First-principles data

Crystal & Space group & Functional & Remark & Cu2VS4–Cu2VSe4 mixing energy (P-42m endmembers as reference) [meV per atom] \\
\hline
monoclinic Cu2VSe3S & Cm, #8 & MS0 & doubtful: it includes the strain energy of another functional's geometry & -1.988 \\